First-principles data

formula  system  functional  remark  result
W (100)/GeS monolayer  -  r2SCAN+rVV10 with HSE06 band edges  the sheet didn't stay whole; this method failed a lab check: a barrier's change between two contacts, against spectra  barrier height ΦBn 1.029 eV; barrier height ΦBp 1.37 eV
cubic LaPd3 (110) contact to cubic ZnS (110)  -  r2SCAN+rVV10 with HSE06 band edges  this method failed a lab check: a barrier's change between two metals on one substrate  barrier height ΦBn 1.50 eV; barrier height ΦBp 1.91 eV
O as an interstitial at the interface of NiSi0.5Ge0.5(10-1) on Si0.5Ge0.5(111)  1.88×10¹⁴ per cm²  r²SCAN  another sort of site lies lower; an idealized interface; this method failed its lab check  n-type SBH 0.34 eV; hole barrier height 0.26 eV
AlGaN2 (000-1)–HfNi2Ga interface  -  r2SCAN with HSE06 band edges  this method failed its lab check  barrier height ΦBn 1.66 eV; barrier height ΦBp 2.53 eV
tetragonal Hf3Ge (100) contact to tetragonal CaHCl (001)  -  r2SCAN+rVV10 with HSE06 band edges  this method failed a lab check: a barrier's change between two metals on one substrate  barrier height ΦBn 0.88 eV; barrier height ΦBp 4.04 eV
6H-SiC (000-1)–ScCu2Ga interface  -  r2SCAN with HSE06 band edges  this method failed its lab check  barrier height ΦBn 0.89 eV; barrier height ΦBp 2.02 eV
C in place of Si at the interface of WSi2(110) on Si(001)  1.12×10¹⁴ per cm²  r²SCAN  another sort of site lies lower; an idealized interface; this method failed its lab check  n-type SBH 0.57 eV; hole barrier height 0.21 eV
Si (111)–PtSi interface, with segregated P  -  r2SCAN with HSE06 band edges  this method failed its lab check  barrier height ΦBn 0.28 eV; barrier height ΦBp 0.84 eV